First-principles data

r2SCAN meta-GGA gives CaLaRh2 [P4/mmm] an electronic density of states near the Fermi level (within about 0.4 eV) of 0.409 states/eV per atom.
r2SCAN meta-GGA predicts that the neutral Ga vacancy (V_Ga) (site 1 of 5) in Ca2Ga7Ge [No. 115] (30-atom supercell) has an electronic density of states near the Fermi level (within about 0.4 eV) of 0.266 states/eV per atom.
HSE06+D3(BJ) gives the neutral Pt vacancy (V_Pt) (site 2 of 3) in Pt5Se8Te2 [No. 164] (45-atom supercell) an electronic density of states near the Fermi level (within about 0.4 eV) of 0.176 states/eV per atom.
HSE06 hybrid DFT predicts that AuCa9Mg9Pd17Si18 [No. 160] has an electronic density of states near the Fermi level (within about 0.4 eV) of 0.341 states/eV per atom.